Simulation summary

## Ba2MoF7 [P1]
r2SCAN+U results
nearest neighbours (Mo–F): 2.02 Å
nearest neighbours (Ba–F): 2.62 Å

## γ-chlorpropamide (C10H13ClN2O3S)
HSE06 results
calculated least direct gap: 4.94 eV
calculated band gap with spin-orbit coupling: 4.77 eV

## TlNa [Cmcm, no. 63]
r²SCAN results
unscreened plasma energy of free electrons: 5.11 eV
least unscreened plasma energy over polarisations: 2.80 eV
lowest plasmon: 9.46 eV
plasmonic quality −ε1/ε2 at 633 nm: 1.9
sunlight absorbed by an opaque piece: 26 %
daylight through a 10 nm film: 44 %

## RhNiCsBr6 [P312, no. 149]
r2SCAN+U+rVV10 results
nearest neighbours (Rh–Br): 2.49 Å
nearest neighbours (Ni–Br): 2.55 Å
nearest neighbours (Cs–Br): 3.55 Å

## PtBaS2 [Cmcm, no. 63]
HSE06 results
calculated least direct gap: 0.90 eV
calculated band gap with spin-orbit coupling: 0.92 eV
calculated least direct gap with spin-orbit coupling: 0.92 eV

## Fe4TmB [P6/mmm, no. 191]
r²SCAN results
interband ε2 (3 eV): 14
interband ε2 (5 eV): 6.8

## NpNaK2O4 [P2/m, no. 10]
r2SCAN+U results
mean Bader basin volume (K): 18.9 Å³
mean Bader basin volume (Na): 8.4 Å³
mean Bader basin volume (Np): 15.8 Å³
mean Bader basin volume (O): 16.5 Å³

## Mn2TlK3Cl9 [P-3m1, no. 164]
r2SCAN+U+rVV10 results
field gradient Vzz (Tl): -5.89 ×10²¹ V/m²
field gradient's asymmetry (Tl): 0.00
field gradient Vzz (Mn): 0.15 ×10²¹ V/m²
field gradient's asymmetry (Mn): 0.00
quadrupole coupling size (Mn): 1.20 MHz
highest NQR line (Mn): 0.360 MHz

## Ti6Ni7Zn16 [Fm-3m]
r²SCAN results
states at the Fermi level: 0.59 per eV per atom

## Ge5F12 [P21/c, no. 14]
r2SCAN+rVV10 results
distance to the next valence band: 0.00 eV

## La2Ni5B4 [C2/m]
r²SCAN results
elastic constant (C44): 62.9 GPa
elastic constant (C55): 47.8 GPa
elastic constant (C66): 103 GPa
elastic constant (C15): 23.7 GPa
elastic constant (C25): -10.1 GPa
elastic constant (C35): 1.6 GPa

## Ni8La2Sb [Amm2, no. 38]
r²SCAN results
mean Bader charge (La): 1.47 e
mean Bader charge (Ni): -0.33 e
mean Bader charge (Sb): -0.30 e